With DFT (PBEsol), we obtain for perovskite rubidium cobalt trifluoride (remark: doubtful: the average over energy may be far from the value at the Fermi level itself, and can even change the other way) a DOS within ~0.4 eV of E_F of 0.770 states/eV per atom.

With optB88-vdW, we obtain for Ta2O3Se [P3m1] an average volume per atom of 15 A^3/atom.

With DFT (PBEsol), we obtain for AlGa3InP5 [R3m] (+0.75% biaxial strain in the (0001) plane) a reciprocal of the direction-averaged inverse hole effective mass of 0.261 mₑ, a ΔE vs. the undeformed cell of 1.292 meV per atom and a mean in-plane stress σ_∥ (positive = tensile) of 1.286 GPa.

With rev-vdW-DF2, we obtain for WTaN2 [Pmm2] (-3% biaxial strain in the (100) plane) a DOS within ~0.2 eV of E_F of 0.395 states/eV per atom, a Fermi-surface average of v_F of 5.561 10⁵ m/s, a ΔE vs. the undeformed cell of 48.25 meV per atom and a mean in-plane stress σ_∥ (positive = tensile) of -25.95 GPa.